Computed values

According to r2SCAN, monoclinic MoSr2BaSe6 (P2) has a density of 5.00 g/cc, a formation energy with respect to competing phases of 64 meV/atom and a cohesive energy (E_coh) of 4.24 eV atom⁻¹. At the r²SCAN+rVV10 level, orthorhombic Ru2SiO7 (P222_1) shows a density of 5.08 g/cc, a formation energy with respect to competing phases of 33 meV/atom, a cohesive energy (E_coh) of 5.45 eV atom⁻¹ and a DOS(EF) of 0.05 per eV per atom. According to r2SCAN, monoclinic Ni6Y3N (Cm) has a density of 7.00 g/cc, a formation energy with respect to competing phases of 110 meV/atom, a cohesive energy (E_coh) of 5.07 eV atom⁻¹ and a DOS(EF) of 0.65 per eV per atom. According to r2SCAN, monoclinic Fe6SrSb (C2/m) has a density of 6.41 g/cc, a formation energy with respect to competing phases of 77 meV/atom, a cohesive energy (E_coh) of 4.26 eV atom⁻¹ and a DOS(EF) of 0.64 per eV per atom. According to r²SCAN+rVV10, monoclinic GaSb3O6 (P2_1/m) has a density of 5.48 g/cc and a cohesive energy (E_coh) of 4.42 eV atom⁻¹. At the r2SCAN level, cubic Be4Ba4Si19 (P-43n) shows a density of 3.47 g/cc, a formation energy with respect to competing phases of 32 meV/atom and a cohesive energy (E_coh) of 4.33 eV atom⁻¹. At the r²SCAN+rVV10 level, hexagonal Nb4P3N (P-6m2) shows a density of 6.78 g/cc, a formation energy with respect to competing phases of 104 meV/atom, a cohesive energy (E_coh) of 6.41 eV atom⁻¹ and a DOS(EF) of 0.29 per eV per atom. According to r2SCAN, NaWSi2 (I4/mmm) has a density of 5.92 g/cc, a formation energy with respect to competing phases of 216 meV/atom, a cohesive energy (E_coh) of 4.61 eV atom⁻¹ and a DOS(EF) of 0.46 per eV per atom. According to r²SCAN+rVV10, rhombohedral Cr3RbCs3GeBr6Cl6 (R-3m) has a density of 4.15 g/cc, a formation energy with respect to competing phases of 90 meV/atom and a cohesive energy (E_coh) of 3.33 eV atom⁻¹. At the r²SCAN+rVV10 level, NbVSe4 (P63/mmc) shows a density of 5.95 g/cc, a formation energy with respect to competing phases of 22 meV/atom, a cohesive energy (E_coh) of 4.65 eV atom⁻¹ and a DOS(EF) of 0.56 per eV per atom. At the r2SCAN level, orthorhombic IrOsTa (Ama2) shows a density of 20.31 g/cc, a formation energy with respect to competing phases of 228 meV/atom, a cohesive energy (E_coh) of 8.01 eV atom⁻¹ and a DOS(EF) of 0.97 per eV per atom. According to r²SCAN+U, InRhTiO5 (P-1) has a density of 6.30 g/cc. According to r2SCAN, tetragonal YZrSiO8P (I-4m2) has a density of 4.47 g/cc, a formation energy with respect to competing phases of 27 meV/atom and a cohesive energy (E_coh) of 6.72 eV atom⁻¹. According to r2SCAN, tetragonal ZnCo (P4/mmm) has a density of 8.56 g/cc, a formation energy with respect to competing phases of 71 meV/atom, a cohesive energy (E_coh) of 3.09 eV atom⁻¹ and a DOS(EF) of 0.59 per eV per atom. According to r²SCAN+rVV10, triclinic HfO4C (P-1) has a density of 6.07 g/cc, a formation energy with respect to competing phases of 60 meV/atom and a cohesive energy (E_coh) of 6.86 eV atom⁻¹. According to r2SCAN, cubic germanium dibromide (Fd-3m) has a density of 4.18 g/cc, a formation energy with respect to competing phases of 38 meV/atom and a cohesive energy (E_coh) of 2.73 eV atom⁻¹.